DFT results

Formula; Space group; Functional; Result
MgPt12B4; Im-3; DFT-r2SCAN; "mean Bader basin volume (Mg) 5.2 Å³; mean Bader basin volume (Pt) 17.8 Å³; mean Bader basin volume (B) 5.1 Å³"
Mn4ZnInC2; P-6m2, No. 187; DFT-r2SCAN; "mean Bader basin volume (Mn) 10.4 Å³; mean Bader basin volume (Zn) 16.5 Å³; mean Bader basin volume (In) 19.8 Å³; mean Bader basin volume (C) 9.8 Å³"
Zr2Mo3Cr; R-3m, No. 166; DFT-r2SCAN; "mean Bader basin volume (Zr) 15.1 Å³; mean Bader basin volume (Mo) 20.4 Å³; mean Bader basin volume (Cr) 15.0 Å³"
RhIn3; Cmcm, No. 63; DFT-r2SCAN; "mean Bader basin volume (Rh) 20.6 Å³; mean Bader basin volume (In) 20.7 Å³"
CsMnBr2Cl; P4/mmm, No. 123; r2SCAN+U+rVV10; "mean Bader basin volume (Cs) 35.9 Å³; mean Bader basin volume (Mn) 11.9 Å³; mean Bader basin volume (Br) 34.8 Å³; mean Bader basin volume (Cl) 30.2 Å³"
CuCo2F9; C2, No. 5; r2SCAN+U; "mean Bader basin volume (Cu) 7.0 Å³; mean Bader basin volume (Co) 7.0 Å³; mean Bader basin volume (F) 14.4 Å³"
InTi5Se2S6; C2/m, No. 12; DFT-r2SCAN; "mean Bader basin volume (In) 26.6 Å³; mean Bader basin volume (Ti) 9.5 Å³; mean Bader basin volume (Se) 27.4 Å³; mean Bader basin volume (S) 23.7 Å³"
NbMn2Pt3; P4/mmm, No. 123; DFT-r2SCAN; "mean Bader basin volume (Nb) 13.0 Å³; mean Bader basin volume (Mn) 10.5 Å³; mean Bader basin volume (Pt) 19.1 Å³"
C4H4CdN10; Pbcn; r2SCAN+rVV10; "mean Bader basin volume (Cd) 15.9 Å³; mean Bader basin volume (C) 5.0 Å³; mean Bader basin volume (N) 13.9 Å³; mean Bader basin volume (H) 3.2 Å³"
CsAgP2O6; P21/c; DFT-r2SCAN; "mean Bader basin volume (Cs) 35.0 Å³; mean Bader basin volume (Ag) 22.0 Å³; mean Bader basin volume (P) 3.0 Å³; mean Bader basin volume (O) 16.5 Å³"
Co(H2PO4)2·2H2O; P21/c; r2SCAN+U+rVV10; "mean Bader basin volume (Co) 9.4 Å³; mean Bader basin volume (H) 1.4 Å³; mean Bader basin volume (P) 2.8 Å³; mean Bader basin volume (O) 15.8 Å³"
CoIr; C2/m, No. 12; DFT-r2SCAN; "mean Bader basin volume (Co) 9.8 Å³; mean Bader basin volume (Ir) 15.5 Å³"
Cs4RbK3Cl8; R-3m, No. 166; r2SCAN+rVV10; "mean Bader basin volume (Cs) 39.1 Å³; mean Bader basin volume (Rb) 28.2 Å³; mean Bader basin volume (K) 22.3 Å³; mean Bader basin volume (Cl) 39.6 Å³"
Ca6Au2N3Cl; P-3m1, No. 164; DFT-r2SCAN; "mean Bader basin volume (Ca) 13.1 Å³; mean Bader basin volume (Au) 33.8 Å³; mean Bader basin volume (N) 20.7 Å³; mean Bader basin volume (Cl) 28.5 Å³"
Ca3CeNp2N6; C2/m, No. 12; DFT-r2SCAN; "mean Bader basin volume (Ca) 12.6 Å³; mean Bader basin volume (Ce) 16.7 Å³; mean Bader basin volume (Np) 17.2 Å³; mean Bader basin volume (N) 16.1 Å³"
CrH2P3O10·2H2O; P2/c, No. 13; r2SCAN+U+rVV10; "mean Bader basin volume (Cr) 7.4 Å³; mean Bader basin volume (H) 1.8 Å³; mean Bader basin volume (P) 2.8 Å³; mean Bader basin volume (O) 16.4 Å³"
Ti5Zn2Sn; I4/mmm, No. 139; DFT-r2SCAN; "mean Bader basin volume (Ti) 13.6 Å³; mean Bader basin volume (Zn) 19.1 Å³; mean Bader basin volume (Sn) 27.9 Å³"
Zn2GeSiN4; P2_1, No. 4; DFT-r2SCAN; "mean Bader basin volume (Zn) 10.3 Å³; mean Bader basin volume (Ge) 8.4 Å³; mean Bader basin volume (Si) 3.3 Å³; mean Bader basin volume (N) 13.5 Å³"
Sc4In3; R-3; DFT-r2SCAN; "mean Bader basin volume (Sc) 14.0 Å³; mean Bader basin volume (In) 34.3 Å³"
TiAl5; P6322; DFT-r2SCAN; "mean Bader basin volume (Ti) 12.3 Å³; mean Bader basin volume (Al) 16.7 Å³"
CaPd3; R-3m, No. 166; DFT-r2SCAN; "mean Bader basin volume (Ca) 13.5 Å³; mean Bader basin volume (Pd) 19.9 Å³"
Cs4Y3PaS8; R-3m, No. 166; r2SCAN+rVV10; "mean Bader basin volume (Cs) 35.0 Å³; mean Bader basin volume (Y) 14.9 Å³; mean Bader basin volume (Pa) 21.0 Å³; mean Bader basin volume (S) 31.7 Å³"
V3W2Cr; Cmmm, No. 65; DFT-r2SCAN; "mean Bader basin volume (V) 10.6 Å³; mean Bader basin volume (W) 19.1 Å³; mean Bader basin volume (Cr) 13.6 Å³"
Cs3Rh2Br9; P63/mmc; r2SCAN+rVV10; "mean Bader basin volume (Cs) 36.3 Å³; mean Bader basin volume (Rh) 14.5 Å³; mean Bader basin volume (Br) 34.1 Å³"